{"formula": "the reaction HfCl* → Hf* + Cl* on Si-terminated HfSi(210) (axes b < c < a)", "xc": "optB88-vdW//rev-vdW-DF2", "remark": "the same calculation in rev-vdW-DF2 missed its lab check", "Ea from the adsorbed reactant [eV]": 1.16}
{"formula": "zinc blende AlN with Zn on 16.7% of the cation sites and Hf on 16.7% of the cation sites", "case": "stress-free, one quasi-random Al32Zn8Hf8N48 cell", "xc": "r2SCAN+rVV10", "remark": "not checked against measurements", "a lattice parameter [Å]": 4.493}
{"formula": "beta-Si3N4", "sg": "P63/m", "case": "interstitial Si, charge -1, spin 1/2, about Cs symmetry, nucleus: Si with 4 N at 1.83 to 1.84 Å and 1 Si at 2.28 Å, 2.28 Å from the atom with the most spin", "xc": "PBEsol on HSE06 geometries", "remark": "the isotropic part lacks core polarization", "²⁹Si Fermi contact term [MHz]": 21.0, "²⁹Si anisotropic hyperfine parameter b (with A∥ = a + 2b) [MHz]": 0.51}
{"formula": "free-standing (101) slab of polar orthorhombic (Pca21) Hf0.5Zr0.5O2 with 8 cation layers", "case": "polar axis c, Hf and Zr in alternate planes, with 5 H2O taken up on each face per 37 Å² cell", "xc": "r2SCAN+rVV10", "remark": "not checked against measurements", "average bond length of 3-fold coordinated O at the negative polar surface [Å]": 2.10, "mean QTAIM charge of O coordinated by 3 cations at the negative-polarization surface [e]": -1.32, "average cation–OH bond length for 1-fold coordinated OH on the negative polar surface [Å]": 2.09, "average Bader charge of OH coordinated to 1 cation on the negatively polarized surface [e]": -0.67, "d_avg(OH–cation) for 2-fold coordination at the negative polar surface [Å]": 2.15, "mean q_Bader of OH bound to 2 cations (P− surface) [e]": -0.68}
{"formula": "quartz (silicon dioxide)", "sg": "P3221", "case": "V_{O}–V_{O}, charge -1, spin 1/2, about C2 symmetry, nucleus: O with 2 Si at 1.59 to 1.68 Å, 1.68 Å from the atom with the most spin, mean of 2 alike", "xc": "HSE06", "¹⁷O principal hyperfine coupling constant (smallest in magnitude) [MHz]": 2.76, "intermediate-magnitude principal value of the ¹⁷O hyperfine tensor [MHz]": 5.75, "oxygen-17 hyperfine interaction tensor eigenvalue farthest from zero [MHz]": 6.06, "core-polarisation term of the isotropic ¹⁷O HFCC [MHz]": 0.52}
{"formula": "2×1 reconstruction of the Si0.5Ge0.5 (100) surface terminated with one hydrogen per dimerized atom", "case": "reaction Si-H* + HfCl4 → Si-Cl* + HfHCl3, 1.22 nm² cell, gas at 10 Pa", "xc": "transition-state theory on ωB97M-V//r2SCAN+rVV10", "remark": "not checked against measurements; one random arrangement of the alloy", "−kB d ln k_des/d(1/T) of the gaseous product at 250 °C [eV]": 0.60, "250 °C desorption rate constant of the gaseous product, as log10(k/s⁻¹)": 11.5}
{"formula": "dissociation of adsorbed Ta(NH3)F to adsorbed TaF and NH3 on N-terminated ε-TaN(10-11)", "xc": "rev-vdW-DF2", "remark": "this method missed its lab check; the barrier may be too low, as DFT didn't follow the whole path; the saddle is mainly another motion than the bond's breaking", "Ea from the adsorbed reactant [eV]": 0.31}
{"formula": "the gas-phase dissociation MoCl2(NCMe) → MoCl2 + MeCN", "case": "NCMe: acetonitrile", "xc": "B2GP-PLYP-D3(BJ)//ωB97X-D3(BJ)", "remark": "not checked against measurements", "BDE(0 K) [eV]": 1.86}
{"formula": "silicon", "sg": "Fd-3m", "case": "Te on Si's site at the coherent twin boundary on (111), charge 0", "xc": "HSE06 on r2SCAN geometries (VASP)", "remark": "not checked against measurements", "segregation energy at the site closest to the fault plane (negative = bound) [eV]": 0.011, "minimum segregation energy among sites near the fault, negative if attractive [eV]": -0.142}
{"formula": "free-standing (011) slab of polar orthorhombic (Pca21) HfO2 with 8 cation layers", "case": "polar axis c, with 1 × (O replaced by N on the positive face and H⁺ added on the negative face) per 37 Å² cell", "xc": "one-shot HSE06 on r2SCAN+rVV10 orbitals and geometries", "remark": "not checked against measurements", "surface energy σ (mean of both faces, relative to the crystal and free NH3 and H2O at 0 K) [J/m^2]": 1.8, "total energy referenced to the monoclinic (P21/c) bulk crystal and isolated NH3 and H2O at T = 0 K [meV per cation]": 593.8, "bulk energy difference ΔE, parent phase minus monoclinic (P21/c) phase [meV per cation]": 71.9}
{"formula": "anatase TiO2 with 7 Sn for Ti in 8 formula units", "case": "one quasi-random cell, stress-free, space group P-42m, the ideal anatase cell's axes a ≤ b", "xc": "r2SCAN+rVV10", "remark": "not checked against measurements", "unit cell parameter a [Å]": 3.959, "b-axis lattice constant [Å]": 3.959, "lattice constant c [Å]": 10.170, "volume per formula unit [Å3]": 39.85}
{"formula": "gas-phase reaction W(iBu)Cl5 → WCl5 + iBu", "xc": "ωB97M-V//PBE0-D3(BJ)", "remark": "spin-orbit coupling is treated only roughly", "BDE_298 [kJ mol⁻¹]": 86.1, "Gibbs free energy change of the reaction at 298 K and 1 bar [kJ mol⁻¹]": 23, "Gibbs free energy change of the reaction at 500 K and 1 bar [kJ mol⁻¹]": -19, "Gibbs free energy change of the reaction at 700 K and 1 bar [kJ mol⁻¹]": -61}